When intermetallic ScCoRhSn in Pmmm, no. 47 is calculated with MACE-MPA-0 (machine-learned potential), the bulk modulus is 124 GPa.